O-site vacancy near the SiO2 (nitrided)/SiC (4H, polar faces) interface, 2.3 Å into the amorphous SiO2 from interface 1, the Si face, (0001), of 4H-SiC against nitrided SiO2, total charge +1, reaction: Si-H-Si → Si-Si + H on a nearby anion
functional: HISS + transition-state theory with a kT/h prefactor
remark: one path at one site in one model; a higher saddle may be missing; not checked against measurements
log10 of the zero-point-corrected forward rate per second (at 125 °C): -25.0
log10 of the zero-point-corrected forward rate per second (at 400 °C): -9.3